formula, space group, system, theory, remark, result
hexagonal TaSi2, P6222, "La diffusion by exchange with a vacancy, replacing silicon, with a silicon-site vacancy as its partner", RPBE on r²SCAN geometries, not checked against measurements, "vacancy–solute binding energy, positive for attraction 2.81 eV"
reaction IrCp(CO)2* → IrCp(CO)* + CO* on Ir(111) precovered with 5.6 NH per nm², -, slab cell with a surface area of 1.61 nm², harmonic transition-state theory on r²SCAN+rVV10//rev-vdW-DF2, "the same calculation in rev-vdW-DF2 missed its lab check on clean surfaces' barriers; the layer has a lower arrangement that the search missed; counts from the reactant's rearranged layer; the top may be too high, as its layer is in a higher form than the reactant's; the search may have missed a lower arrangement of the layer; may be too fast, as any rise to the separated fragments isn't counted", "log10 of the reactive sticking coefficient at 300 °C, neglecting site blocking by the layer 0.0"